Calculated properties

monoclinic Sn16Sb(BF4)7F28 [Cm] / r2SCAN+rVV10 / computed E_gap: 3.97 eV
monoclinic BiBO3 (bismuth orthoborate) [P21/c] / HSE06 / electron complexity factor (HSE06): 2.4 / HSE06 electron effective mass along the lightest direction: 2.35 m_e / HSE06 electron effective mass along the heaviest direction: 5.06 m_e / minimum same-k energy spacing from the lowest conduction band to the next near the conduction band minimum in HSE06: 0.00 eV / assured Fermi surface complexity factor for electrons from HSE06: 2.3 / assured m*_DOS,e (HSE06): 5.29 m_e